Simulation summary

Calculations on ordered Hg₀.₅Zn₀.₅Se in Pmn2₁ with TASK (remark: doubtful) yield a hole effective mass (harmonic mean over directions) of 0.258 mₑ.

Calculations on Fr₂Rb₂Cu₃AgTe₄ in Cm with SCAN+rVV10 yield a hole effective mass (harmonic mean over directions) of 0.161 mₑ.

Calculations on BeZn₄SeTe₄ in Imm2 with r2SCAN meta-GGA yield a hole effective mass (harmonic mean over directions) of 0.270 mₑ.

Calculations on Au2SbAsS4 in P1 with DFT (PBEsol) yield a hole effective mass (harmonic mean over directions) of 0.436 mₑ, a GH of 10.75 GPa, an E_Hill of 27.72 GPa, an ω_max(Γ) of the simulation cell of 405.0 cm⁻¹, a νH of 0.289 and an aggregate compressional wave velocity VP of 2.430 km s⁻¹.

Calculations on Pb₂SnS₂Te in P3̄m1 with TASK (remark: doubtful) yield a hole effective mass (harmonic mean over directions) of 0.127 mₑ.

With HSE06 hybrid DFT, we obtain for In2TaNbO8 in P2 a hole effective mass (harmonic mean over directions) of 1.872 mₑ, a GH of 73.96 GPa, an E_Hill of 196.3 GPa, an ω_max(Γ) of the simulation cell of 828.6 cm⁻¹, a ΔH_mix relative to InTaO₄ (P2/c) and InNbO₄ (P2/c) of -0.058 meV/atom and a νH of 0.327.

With r2SCAN+rVV10, we obtain for Cs₂CaZn₂Se₃S in Cm (remark: doubtful) a hole effective mass (harmonic mean over directions) of 0.710 mₑ.

With r2SCAN meta-GGA, we obtain for YVSe₄ in I4₁/amd a hole effective mass (harmonic mean over directions) of 0.911 mₑ.